Relaxed structures from a DFT study of these cases:
- C on Si's site with added H near the interface of nitrided SiO2 on the polar faces of 4H-SiC
- C on Si's site near the interface of nitrided SiO2 on the polar faces of 4H-SiC

They can include metastable forms and reference structures, such as a clean host or a free molecule. Learned potentials proposed many of the starting structures, and made any amorphous part.

A periodic cell (C84H4N13O62Si121, charge -2, net moment 1 μB), relaxed in r2SCAN:
284
Lattice="11.0972 0 0 -0.4268 11.089 0 -0.4669 -0.38 26.8402" pbc="T T T"
C 7.97 0.714 0.554
C 2.002 2.075 0.727
C 3.268 7.306 0.716
C 0.189 7.966 0.701
C 10.104 2.961 0.807
C 6.321 6.53 0.775
N 4.979 1.401 0.926
C 1.196 5.074 0.872
N 8.355 8.807 0.903
N 5.384 9.577 0.87
N 10.526 10.988 0.909
N 7.065 3.621 0.975
N 4.168 4.303 0.984
N 9.231 5.843 1.006
N 2.431 10.268 0.952
Si 9.707 1.158 1.323
Si 5.007 7.869 1.298
Si 10.029 9.308 1.317
Si 7.075 10.034 1.276
Si 1.555 0.339 1.386
Si 6.66 1.907 1.375
Si 3.735 2.605 1.38
Si 0.738 3.351 1.44
Si 8.75 4.149 1.445
Si 2.921 5.535 1.448
Si 8.031 7.096 1.42
Si 1.975 8.569 1.354
Si 4.131 10.778 1.386
Si 5.819 4.791 1.456
Si -0.177 6.266 1.48
C 9.663 1.153 3.227
C 4.975 7.789 3.211
C 1.973 8.519 3.248
C 10.114 9.261 3.227
C 7.114 10.047 3.199
C 1.56 0.402 3.266
C 6.685 1.878 3.262
C 3.689 2.607 3.272
C 0.722 3.356 3.303
C 8.804 4.106 3.305
C 5.829 4.839 3.319
C 2.857 5.581 3.311
C -0.142 6.316 3.324
C 7.958 7.072 3.289
C 4.125 10.751 3.266
Si 6.261 0.159 3.879
Si 3.27 0.884 3.91
Si 0.283 1.623 3.901
Si 8.383 2.373 3.896
Si 5.398 3.1 3.931
Si 2.433 3.843 3.932
Si 10.515 4.592 3.914
Si 7.531 5.343 3.929
Si 4.562 6.076 3.916
Si 1.569 6.809 3.917
Si 9.668 7.565 3.915
Si 6.687 8.316 3.87
Si 3.692 9.025 3.875
Si 0.711 9.77 3.903
Si 8.824 10.503 3.86
C 6.274 0.148 5.783
C 3.288 0.879 5.801
C 0.292 1.639 5.793
C 8.394 2.368 5.793
C 5.391 3.093 5.833
C 2.421 3.844 5.814
C 10.508 4.612 5.783
C 7.526 5.342 5.811
C 4.561 6.073 5.803
C 1.572 6.814 5.809
C 9.673 7.572 5.802
C 6.684 8.298 5.778
C 3.705 9.011 5.778
C 0.729 9.78 5.816
C 8.831 10.504 5.765
Si 9.683 1.134 6.402
Si 6.688 1.863 6.44
Si 0.688 3.385 6.387
Si 8.804 4.106 6.403
Si 5.82 4.825 6.435
Si 2.856 5.574 6.424
Si -0.148 6.337 6.408
Si 7.964 7.067 6.42
Si 4.984 7.792 6.422
Si 2.006 8.537 6.449
Si 10.118 9.294 6.426
Si 7.125 10.014 6.409
Si 4.148 10.729 6.418
Si 1.593 0.429 6.463
Si 3.673 2.587 6.478
C 0.587 3.487 8.233
C 9.689 1.128 8.282
C 6.693 1.846 8.326
C 8.773 4.117 8.278
C 5.794 4.793 8.324
C 2.859 5.566 8.303
C -0.158 6.368 8.287
C 7.97 7.06 8.316
C 4.996 7.765 8.318
C 2.027 8.534 8.342
C 10.149 9.319 8.32
C 7.144 9.996 8.308
C 4.188 10.686 8.294
C 1.68 0.473 8.361
C 3.633 2.498 8.376
H 1.34 2.759 8.551
Si 10.038 2.874 8.847
Si -0.058 -0.028 8.945
Si 7.989 0.636 8.932
Si 7.094 3.577 8.93
Si 1.129 5.155 8.871
Si 9.254 5.823 8.921
Si 6.257 6.528 8.943
Si 0.312 8.067 8.946
Si 8.434 8.793 8.939
Si 5.441 9.48 8.939
Si 4.934 1.316 8.968
Si 4.073 4.269 8.959
Si 3.285 7.283 8.955
Si 2.481 10.317 8.984
C 2.606 1.526 9.156
C 2.143 1.983 10.563
C 10.094 2.83 10.697
C 1.175 5.104 10.732
C 8.012 0.621 10.838
C 7.145 3.585 10.832
C 9.281 5.797 10.828
C 6.287 6.53 10.845
C 8.435 8.773 10.84
C -0.081 -0.094 10.854
C 5.034 1.338 10.86
C 4.15 4.307 10.87
C 3.297 7.255 10.87
C 0.297 8.018 10.863
C 5.438 9.467 10.854
C 2.457 10.196 10.892
Si 0.794 3.28 11.017
Si 9.73 1.14 11.424
Si 6.726 1.856 11.443
Si 3.736 2.56 11.45
Si 8.88 4.054 11.414
Si 8.004 7.039 11.429
Si 1.637 0.371 11.491
Si 5.872 4.805 11.47
Si 2.853 5.526 11.476
Si -0.104 6.269 11.464
Si 5.002 7.738 11.489
Si 2.007 8.478 11.491
Si 10.142 9.28 11.471
Si 7.14 9.99 11.454
Si 4.165 10.708 11.474
C 0.811 3.257 12.775
C 9.753 1.156 13.332
C 6.718 1.867 13.323
C 8.933 4.032 13.337
C 8.021 7.041 13.303
C 3.721 2.582 13.371
C 5.928 4.812 13.396
C 2.846 5.481 13.423
C -0.102 6.227 13.426
C 4.992 7.703 13.423
C 1.991 8.459 13.39
C 10.138 9.294 13.394
C 7.138 9.992 13.353
C 4.167 10.688 13.376
C 1.625 0.39 13.499
Si 2.247 3.706 13.844
Si -0.325 4.342 13.807
Si 0.395 1.811 13.854
Si 8.441 2.345 13.92
Si 7.692 5.309 13.912
Si 9.703 7.558 13.946
Si 3.709 8.96 13.94
Si 8.833 10.54 13.945
Si 6.284 0.143 13.953
Si 3.362 0.864 14.012
Si 5.451 3.107 13.984
Si 4.573 5.943 14.047
Si 6.723 8.245 13.973
Si 1.588 6.704 14.077
Si 0.743 9.723 14.071
C 0.757 3.29 15.118
O 7.974 5.424 15.537
H 6.74 8.235 15.457
O 3.664 0.953 15.647
O 8.425 2.189 15.569
O 3.513 8.912 15.571
O 8.585 10.732 15.59
N 6.332 0.4 15.707
O 4.566 5.67 15.699
N 9.536 7.746 15.669
N 5.399 3.091 15.758
N 0.757 9.41 15.833
N 1.643 6.769 15.872
Si 7.956 0.753 16.191
H 0.717 3.288 16.206
Si 5.084 1.453 16.297
Si 2.15 8.411 16.292
Si 9.008 6.293 16.424
Si 5.024 4.483 16.724
O 10.372 5.416 16.726
Si -0.603 8.753 16.7
Si 0.624 6.237 17.186
O 6.128 5.162 17.72
O 8.237 6.754 17.745
O 0.041 7.665 17.739
O 7.952 0.875 17.776
O 3.925 3.922 17.829
O 2.601 8.398 17.828
O 9.769 9.663 17.835
O 4.929 1.512 17.92
Si 6.885 6.345 18.512
O 1.166 5.644 18.627
Si 4.004 2.58 18.747
O 5.97 7.677 18.679
O 0.282 0.636 18.818
O 2.519 1.974 18.948
Si 10.013 10.455 19.216
Si 7.632 0.385 19.27
O 6.034 10.343 19.308
Si 2.475 8.843 19.357
O 2.079 10.412 19.37
Si 1.724 0.73 19.558
Si 5.547 8.838 19.73
O 9.006 -0.257 19.792
O 7.434 5.818 19.933
Si 0.68 6.376 20.033
O 3.958 8.774 19.99
O 7.414 1.73 20.136
O 10.136 6.221 20.123
O 1.438 7.834 20.101
O 4.609 2.802 20.222
O -0.374 9.806 20.563
Si 8.797 5.525 20.756
O 8.917 3.894 20.86
O 6.241 8.456 21.131
O 1.414 0.867 21.157
Si 7.908 2.711 21.341
O 1.176 5.659 21.403
Si 5.112 2.619 21.746
Si 0.204 10.682 21.83
O 6.534 3.391 21.89
O 5.433 1.079 22.153
O 8.553 6.134 22.221
O 7.591 10.433 22.163
O 8.638 1.843 22.498
Si 6.6 9.212 22.5
O 10.513 0.06 22.76
O 3.97 3.125 22.753
O 1.257 9.922 22.797
Si 8.958 0.337 23.016
Si 1.271 5.792 23.012
O 5.294 9.813 23.229
O 7.324 8.163 23.444
Si 5.276 0.243 23.537
O 1.821 4.382 23.544
Si 7.713 6.608 23.502
O 2.314 6.941 23.452
O 6.38 5.706 23.671
O -0.125 6.129 23.738
O 3.712 0.239 23.857
Si 3.168 3.665 24.046
Si 2.027 10.377 24.164
O 8.613 0.013 24.574
O 4.568 7.321 24.658
O 6.144 0.864 24.768
O 4.185 4.685 24.775
Si 5.278 5.872 24.84
O 8.62 6.542 24.811
Si 2.975 7.536 24.8
O 2.572 9.077 24.922
O 1.491 0.15 25.115
O 2.625 2.536 25.061
Si 10.109 6.057 25.116
O -0.073 2.165 25.208
O 8.26 2.369 25.339
Si 7.597 0.868 25.54
O 9.961 4.471 25.45
Si 1.401 1.665 25.704
Si 9.718 2.917 25.841
O 2.516 6.722 26.126
O -0.306 7.162 26.119
O 6.101 5.889 26.214
H 0.78 4.701 26.623

A periodic cell (C84H4N13O62Si121, charge -1), relaxed in r2SCAN:
284
Lattice="11.0972 0 0 -0.4268 11.089 0 -0.4669 -0.38 26.8402" pbc="T T T"
C 7.984 0.697 0.552
C 2.027 2.056 0.716
C 3.286 7.286 0.704
C 0.208 7.942 0.7
C 10.128 2.935 0.804
C 6.34 6.51 0.766
N 5.006 1.374 0.927
C 1.214 5.054 0.869
N 8.376 8.779 0.898
N 5.407 9.561 0.867
N 2.45 10.246 0.94
N 10.541 10.964 0.902
N 7.098 3.602 0.979
N 4.194 4.281 0.975
N 9.249 5.817 1.012
Si 9.728 1.129 1.32
Si 5.028 7.849 1.292
Si 1.993 8.549 1.345
Si 10.047 9.283 1.314
Si 7.104 10.001 1.267
Si 1.576 0.319 1.367
Si 6.679 1.899 1.367
Si 3.758 2.585 1.373
Si 0.764 3.329 1.436
Si 2.944 5.511 1.436
Si 8.049 7.069 1.421
Si 4.14 10.753 1.369
Si 8.778 4.131 1.45
Si 5.843 4.769 1.451
Si -0.16 6.242 1.482
C 1.576 0.375 3.248
C 9.681 1.128 3.219
C 4.996 7.77 3.2
C 1.99 8.499 3.236
C 10.128 9.233 3.225
C 7.129 10.024 3.191
C 6.705 1.853 3.255
C 3.709 2.586 3.262
C 0.746 3.328 3.296
C 8.835 4.082 3.314
C 5.856 4.817 3.311
C 2.883 5.563 3.297
C -0.121 6.277 3.327
C 7.982 7.048 3.291
C 4.142 10.728 3.251
Si 6.275 0.135 3.888
Si 3.284 0.864 3.896
Si 0.3 1.599 3.892
Si 8.404 2.347 3.905
Si 5.414 3.082 3.924
Si 2.453 3.826 3.924
Si 7.555 5.319 3.943
Si 4.589 6.059 3.91
Si 1.587 6.787 3.915
Si 9.693 7.529 3.927
Si 6.701 8.291 3.872
Si 3.711 9.001 3.872
Si 0.723 9.744 3.894
Si 8.837 10.481 3.857
Si 10.555 4.55 3.95
C 6.274 0.131 5.784
C 3.285 0.864 5.777
C 0.297 1.6 5.772
C 8.404 2.344 5.792
C 5.405 3.081 5.819
C 2.448 3.841 5.798
C 10.564 4.548 5.834
C 7.554 5.311 5.819
C 4.593 6.064 5.781
C 1.581 6.802 5.788
C 9.697 7.525 5.809
C 6.701 8.277 5.774
C 3.713 8.999 5.774
C 0.73 9.755 5.799
C 8.837 10.473 5.758
Si 1.588 0.402 6.431
Si 9.687 1.105 6.398
Si 6.693 1.856 6.428
Si 3.685 2.582 6.447
Si 0.762 3.305 6.444
Si 8.839 4.075 6.425
Si 2.883 5.591 6.399
Si -0.111 6.287 6.447
Si 7.983 7.038 6.432
Si 4.999 7.779 6.422
Si 2.007 8.519 6.43
Si 10.123 9.253 6.423
Si 7.129 9.993 6.411
Si 4.138 10.725 6.415
Si 5.836 4.813 6.455
C 2.905 5.677 8.221
C 1.626 0.534 8.341
C 9.673 1.093 8.273
C 6.669 1.863 8.31
C 3.535 2.497 8.328
C 0.857 3.166 8.327
C 8.851 4.069 8.291
C 5.798 4.786 8.328
C -0.089 6.256 8.312
C 7.987 7.032 8.321
C 5.009 7.787 8.311
C 1.998 8.559 8.323
C 10.143 9.267 8.312
C 7.132 9.993 8.302
C 4.145 10.716 8.307
Si -0.1 -0.073 8.938
Si 7.968 0.631 8.933
Si 4.938 1.363 8.934
C 2.024 2.03 8.864
Si 10.135 2.806 8.868
Si 7.112 3.595 8.935
Si 1.323 4.981 8.943
Si 9.3 5.792 8.933
Si 6.256 6.516 8.944
Si 3.295 7.319 8.941
Si 8.421 8.77 8.94
Si 5.428 9.493 8.944
Si 3.936 4.291 9.001
Si 0.305 7.996 8.951
Si 2.428 10.284 8.955
H 2.474 3.97 9.555
C 2.025 2.079 10.533
C 10.083 2.837 10.715
C -0.119 -0.09 10.838
C 7.984 0.638 10.831
C 4.987 1.366 10.827
C 7.138 3.6 10.833
C 1.152 5.149 10.797
C 9.27 5.806 10.839
C 6.276 6.551 10.845
C 8.415 8.784 10.835
C 5.417 9.49 10.847
C 4.168 4.354 10.902
C 3.282 7.288 10.86
C 0.279 8.033 10.864
C 2.427 10.238 10.862
Si 0.749 3.342 11.09
Si 1.59 0.418 11.435
Si 9.706 1.153 11.432
Si 6.693 1.879 11.432
Si 3.686 2.611 11.401
Si 8.865 4.066 11.426
Si 7.989 7.05 11.434
Si 5.872 4.83 11.487
Si 2.846 5.554 11.507
Si -0.127 6.296 11.494
Si 4.986 7.756 11.489
Si 1.986 8.505 11.482
Si 10.118 9.289 11.471
Si 7.12 10.004 11.452
Si 4.14 10.732 11.457
C 0.763 3.301 12.83
C 9.724 1.173 13.335
C 6.682 1.886 13.308
C 3.68 2.605 13.338
C 8.001 7.062 13.307
C 7.112 10.013 13.345
C 8.909 4.051 13.351
C 5.916 4.838 13.41
C 2.831 5.512 13.45
C 4.971 7.728 13.42
C 1.97 8.491 13.376
C 10.113 9.316 13.388
C 4.138 10.714 13.351
C 1.596 0.425 13.46
C -0.128 6.257 13.455
Si 6.254 0.164 13.941
Si 0.364 1.837 13.874
Si 8.407 2.364 13.92
Si 2.219 3.734 13.867
Si -0.358 4.374 13.859
Si 7.673 5.332 13.929
Si 3.687 8.988 13.929
Si 8.805 10.558 13.945
Si 3.331 0.892 13.986
Si 5.416 3.13 13.97
Si 9.679 7.586 13.96
Si 6.701 8.267 13.973
Si 4.559 5.97 14.062
Si 1.569 6.738 14.088
Si 0.72 9.755 14.054
C 0.736 3.302 15.162
O 7.97 5.453 15.548
H 6.715 8.262 15.456
O 3.627 0.972 15.62
O 8.382 2.2 15.566
O 3.494 8.957 15.559
O 8.551 10.745 15.586
N 6.295 0.414 15.693
N 5.354 3.107 15.742
O 4.565 5.7 15.713
N 9.511 7.786 15.678
N 0.738 9.451 15.817
N 1.636 6.816 15.875
Si 7.917 0.762 16.189
Si 5.044 1.468 16.282
H 0.708 3.288 16.25
Si 2.136 8.461 16.291
Si 8.999 6.328 16.436
Si 5.014 4.499 16.727
O 10.369 5.457 16.725
Si -0.617 8.792 16.697
Si 0.619 6.279 17.186
O 6.134 5.16 17.719
O 0.034 7.707 17.736
O 7.916 0.875 17.773
O 3.921 3.942 17.839
O 8.23 6.775 17.761
O 2.588 8.456 17.825
O 9.761 9.706 17.83
O 4.894 1.519 17.904
Si 6.88 6.345 18.521
O 1.169 5.678 18.617
O 5.956 7.67 18.692
O 0.283 0.664 18.834
Si 3.997 2.597 18.75
O 2.511 2.008 18.979
Si 10.01 10.482 19.218
Si 7.621 0.39 19.272
O 6.032 10.34 19.324
Si 2.469 8.871 19.363
O 2.082 10.441 19.399
Si 1.721 0.757 19.58
Si 5.538 8.835 19.738
O 9.004 -0.231 19.795
O 7.436 5.813 19.939
Si 0.684 6.393 20.029
O 3.95 8.781 19.997
O 7.407 1.737 20.139
O 10.141 6.225 20.123
O 1.433 7.854 20.103
O 4.63 2.803 20.217
O -0.38 9.819 20.561
Si 8.805 5.523 20.752
O 8.928 3.893 20.864
O 6.229 8.446 21.141
O 1.405 0.881 21.181
Si 7.917 2.71 21.341
O 1.189 5.667 21.395
Si 5.128 2.616 21.739
Si 0.204 10.681 21.831
O 6.547 3.388 21.904
O 5.444 1.074 22.154
O 8.57 6.133 22.222
O 7.594 10.423 22.16
O 8.647 1.835 22.497
Si 6.603 9.203 22.503
O 3.983 3.117 22.749
O 10.519 0.043 22.779
O 1.261 9.91 22.791
Si 8.963 0.327 23.006
Si 1.29 5.785 23
O 5.306 9.808 23.247
O 2.343 6.924 23.447
Si 5.28 0.238 23.533
O 1.832 4.372 23.537
Si 7.728 6.605 23.497
O 7.333 8.159 23.451
O 6.396 5.7 23.671
O -0.101 6.123 23.739
O 3.717 0.231 23.857
Si 3.181 3.66 24.035
Si 2.035 10.362 24.152
O 8.612 0.006 24.571
O 4.589 7.315 24.687
O 6.137 0.865 24.777
O 4.196 4.679 24.775
Si 5.295 5.859 24.835
O 8.635 6.534 24.811
Si 2.993 7.526 24.793
O 2.58 9.064 24.92
O 1.503 0.133 25.117
O 2.642 2.532 25.061
Si 10.124 6.046 25.105
O -0.058 2.156 25.21
O 8.268 2.36 25.349
Si 7.596 0.86 25.524
O 9.974 4.462 25.458
Si 1.42 1.652 25.686
Si 9.73 2.906 25.831
O 2.527 6.709 26.121
O -0.292 7.141 26.125
O 6.125 5.86 26.212
H 0.79 4.682 26.619

A periodic cell (C84H4N13O62Si121, charge -1), relaxed in r2SCAN:
284
Lattice="11.0972 0 0 -0.4268 11.089 0 -0.4669 -0.38 26.8402" pbc="T T T"
C 7.972 0.72 0.553
C 2.012 2.078 0.721
C 3.272 7.307 0.708
C 0.195 7.97 0.693
C 10.113 2.959 0.802
C 6.325 6.532 0.767
N 4.988 1.396 0.931
C 1.199 5.079 0.868
N 8.363 8.805 0.896
N 5.391 9.584 0.874
N 2.434 10.27 0.949
N 10.53 10.992 0.905
N 7.075 3.626 0.972
N 4.175 4.303 0.98
N 9.235 5.845 1.006
Si 9.715 1.155 1.323
Si 5.013 7.871 1.296
Si 1.978 8.573 1.348
Si 10.034 9.31 1.312
Si 7.09 10.025 1.269
Si 1.562 0.344 1.378
Si 6.662 1.923 1.365
Si 3.742 2.607 1.38
Si 0.747 3.354 1.435
Si 8.757 4.156 1.437
Si 2.926 5.533 1.442
Si 8.035 7.095 1.416
Si 4.124 10.777 1.378
Si 5.823 4.791 1.452
Si -0.174 6.273 1.473
C 9.668 1.157 3.221
C 4.979 7.789 3.205
C 1.975 8.521 3.242
C 10.117 9.265 3.223
C 7.116 10.048 3.191
C 1.564 0.403 3.261
C 6.69 1.878 3.253
C 3.692 2.609 3.27
C 0.725 3.359 3.296
C 8.807 4.109 3.297
C 5.834 4.84 3.316
C 2.863 5.583 3.304
C -0.136 6.316 3.317
C 7.965 7.076 3.285
C 4.128 10.751 3.259
Si 6.264 0.159 3.891
Si 3.272 0.888 3.913
Si 0.286 1.629 3.902
Si 8.388 2.374 3.902
Si 5.398 3.101 3.931
Si 2.434 3.846 3.931
Si 10.52 4.592 3.918
Si 7.534 5.347 3.932
Si 4.564 6.078 3.919
Si 1.574 6.81 3.922
Si 9.675 7.566 3.916
Si 6.684 8.316 3.87
Si 3.696 9.022 3.877
Si 0.713 9.771 3.906
Si 8.825 10.51 3.859
C 6.271 0.151 5.781
C 3.285 0.881 5.797
C 0.29 1.642 5.787
C 8.39 2.372 5.79
C 5.39 3.095 5.828
C 2.419 3.847 5.809
C 10.506 4.615 5.78
C 7.525 5.345 5.808
C 4.56 6.074 5.8
C 1.571 6.817 5.806
C 9.672 7.574 5.798
C 6.682 8.3 5.773
C 3.703 9.013 5.774
C 0.728 9.782 5.812
C 8.829 10.505 5.759
Si 9.681 1.136 6.404
Si 6.686 1.867 6.445
Si 0.686 3.388 6.388
Si 8.802 4.109 6.407
Si 5.819 4.827 6.438
Si 2.855 5.576 6.427
Si -0.149 6.34 6.412
Si 7.963 7.07 6.422
Si 4.983 7.793 6.424
Si 10.118 9.296 6.428
Si 7.124 10.015 6.412
Si 4.145 10.73 6.421
Si 1.591 0.432 6.465
Si 3.671 2.59 6.48
Si 2.005 8.54 6.452
C 0.587 3.489 8.227
C 9.688 1.13 8.277
C 6.691 1.848 8.323
C 8.773 4.119 8.275
C 5.795 4.795 8.321
C 2.859 5.569 8.299
C -0.159 6.37 8.283
C 7.97 7.062 8.312
C 4.996 7.767 8.313
C 2.027 8.537 8.339
C 10.148 9.321 8.316
C 7.144 9.998 8.303
C 4.188 10.687 8.29
C 1.678 0.476 8.356
C 3.631 2.501 8.37
H 1.339 2.761 8.548
Si 10.037 2.876 8.847
Si -0.059 -0.026 8.946
Si 7.988 0.638 8.933
Si 7.093 3.579 8.932
Si 1.129 5.157 8.871
Si 9.254 5.825 8.922
Si 6.256 6.53 8.944
Si 0.312 8.069 8.948
Si 8.434 8.795 8.94
Si 5.441 9.481 8.94
Si 4.93 1.318 8.97
Si 4.072 4.271 8.96
Si 3.285 7.285 8.956
Si 2.481 10.323 8.986
C 2.607 1.526 9.153
C 2.144 1.984 10.561
C 10.095 2.831 10.692
C 1.176 5.105 10.728
C 8.012 0.622 10.835
C 7.146 3.586 10.829
C 9.282 5.799 10.825
C 6.288 6.532 10.841
C 8.436 8.775 10.836
C 5.439 9.469 10.85
C -0.081 -0.092 10.85
C 5.034 1.34 10.857
C 4.151 4.308 10.866
C 3.298 7.256 10.867
C 0.298 8.019 10.861
C 2.457 10.198 10.889
Si 0.795 3.28 11.018
Si 9.731 1.141 11.425
Si 6.726 1.858 11.444
Si 8.881 4.055 11.414
Si 8.005 7.041 11.43
Si 1.637 0.373 11.492
Si 3.737 2.562 11.451
Si 5.873 4.806 11.472
Si 2.854 5.527 11.476
Si -0.104 6.27 11.465
Si 5.002 7.739 11.491
Si 2.007 8.48 11.492
Si 10.142 9.281 11.472
Si 7.141 9.991 11.455
Si 4.165 10.709 11.475
C 0.811 3.26 12.773
C 9.753 1.158 13.329
C 6.718 1.869 13.32
C 8.933 4.033 13.334
C 8.021 7.042 13.3
C 3.721 2.584 13.369
C 5.928 4.814 13.393
C 2.846 5.483 13.42
C -0.101 6.229 13.423
C 4.992 7.705 13.42
C 1.992 8.46 13.386
C 10.138 9.296 13.39
C 7.137 9.994 13.35
C 4.168 10.69 13.373
C 1.625 0.391 13.497
Si 2.246 3.708 13.842
Si -0.325 4.344 13.808
Si 0.395 1.814 13.852
Si 8.441 2.347 13.921
Si 7.692 5.311 13.913
Si 9.703 7.56 13.947
Si 3.709 8.963 13.939
Si 8.833 10.542 13.945
Si 6.285 0.145 13.954
Si 3.363 0.867 14.013
Si 5.452 3.109 13.985
Si 4.574 5.945 14.047
Si 6.723 8.247 13.973
Si 1.589 6.706 14.078
Si 0.744 9.724 14.071
C 0.757 3.291 15.116
O 7.976 5.426 15.535
H 6.738 8.237 15.456
O 3.665 0.955 15.645
O 8.425 2.19 15.568
O 3.513 8.917 15.568
O 8.586 10.734 15.587
N 6.333 0.402 15.705
O 4.566 5.67 15.695
N 9.535 7.749 15.667
N 5.399 3.093 15.755
N 0.757 9.412 15.83
N 1.646 6.772 15.869
Si 7.957 0.754 16.193
H 0.717 3.288 16.204
Si 5.085 1.455 16.298
Si 2.151 8.415 16.292
Si 9.011 6.294 16.424
Si 5.025 4.485 16.725
O 10.377 5.418 16.718
Si -0.603 8.755 16.699
Si 0.627 6.238 17.183
O 6.13 5.165 17.718
O 8.243 6.751 17.746
O 0.043 7.665 17.735
O 7.953 0.874 17.777
O 3.925 3.924 17.828
O 2.603 8.402 17.827
O 9.771 9.665 17.834
O 4.929 1.513 17.92
Si 6.889 6.345 18.512
O 1.171 5.645 18.622
Si 4.006 2.583 18.747
O 5.978 7.679 18.68
O 0.287 0.636 18.822
O 2.523 1.977 18.957
Si 10.016 10.455 19.216
Si 7.636 0.385 19.272
O 6.038 10.344 19.314
Si 2.48 8.844 19.357
O 2.084 10.412 19.375
Si 1.728 0.73 19.562
Si 5.55 8.838 19.729
O 9.01 -0.256 19.795
O 7.438 5.816 19.933
Si 0.687 6.376 20.028
O 3.962 8.772 19.99
O 7.42 1.73 20.14
O 10.144 6.221 20.123
O 1.443 7.833 20.101
O 4.617 2.808 20.22
O -0.373 9.801 20.563
Si 8.804 5.526 20.753
O 8.925 3.896 20.866
O 6.241 8.454 21.133
O 1.418 0.861 21.163
Si 7.916 2.712 21.341
O 1.187 5.656 21.399
Si 5.12 2.621 21.741
Si 0.206 10.675 21.827
O 6.542 3.388 21.898
O 5.431 1.079 22.151
O 8.562 6.14 22.22
O 7.589 10.436 22.166
O 8.647 1.845 22.503
Si 6.6 9.212 22.498
O 10.519 0.052 22.766
O 3.98 3.128 22.754
O 1.256 9.913 22.801
Si 8.965 0.337 23.009
Si 1.283 5.791 23.003
O 5.296 9.812 23.235
O 2.333 6.934 23.45
O 7.326 8.168 23.449
Si 5.273 0.241 23.53
Si 7.72 6.614 23.494
O 1.826 4.382 23.55
O 6.387 5.711 23.671
O -0.11 6.134 23.736
O 3.712 0.235 23.864
Si 3.178 3.668 24.042
Si 2.027 10.371 24.161
O 8.619 0.02 24.576
O 4.578 7.327 24.685
O 6.137 0.867 24.769
O 4.192 4.688 24.781
Si 5.286 5.873 24.836
O 8.626 6.546 24.808
Si 2.981 7.535 24.797
O 2.567 9.072 24.931
O 1.495 0.147 25.121
O 2.639 2.54 25.066
Si 10.116 6.063 25.103
O -0.065 2.172 25.21
O 8.259 2.375 25.345
Si 7.593 0.873 25.522
O 9.967 4.479 25.457
Si 1.411 1.666 25.69
Si 9.721 2.922 25.828
O 2.519 6.718 26.126
O -0.301 7.166 26.118
O 6.114 5.881 26.214
H 0.782 4.705 26.619
